Si(110)/SiO2 interface (model B) with S jumping along Si³⁺-O-Si³⁺ bridge no. 25 (Si-O-Si = 138°) / HSE / migration energy 0.24 eV
S-decorated Mo Σ5(310) grain boundary (one S in void 1, one substituting for Mo at the compressed site) / r²SCAN / per-defect segregation energy -2.14 eV / grain boundary excess volume 1.78 Å / specific resistance 1.597 fΩ m²
B-doped a-Ti0.50(Si,Ge)0.50/Si0.5Ge0.5 contact (sample 4, dopant on Ge site 3 in plane 1, next to 4 Ti, 2 Ge and 1 Si) / a tunnelling model on HSE06 + spin-orbit coupling / decimal logarithm of the specific contact resistivity in ohm cm² -8.88
H3Si-OCF splitting off CO / CCSD(T) at the basis limit / Ea 0.519 eV / energy of products relative to reactants -2.396 eV
oxygen adlayer on Re(0001) / r2SCAN (VASP, free layers: 3, k points: 12, layers: 6, spin orbit: False) / O chemisorption energy at 1/4 ML -3.82 eV / perpendicular O vibrational frequency at 1/4 ML 556 cm⁻¹
(11-24) GB in Ru / LDA (CP2K, unrelaxed, basis: double-ζ polarised, f shell: True, transmission mesh ang: 130) / specific resistance 0.769 fΩ m²
the insertion of SiH2 into FH2Si-OH / ωB97M-V (PySCF) / prereactive complex binding energy 58.85 kJ/mol
substitutional sulfur impurity at the amorphous-Co0.50Si0.50-on-Si contact (sample 2, atomic plane 2, Si site 4, first shell of 1 Co and 4 Si) / r2SCAN (VASP, relaxed) / energy change on segregation from the bulk -1.64 eV / n-SBH change -0.550 eV / dopant-induced volume change ΔV 6.09 Å3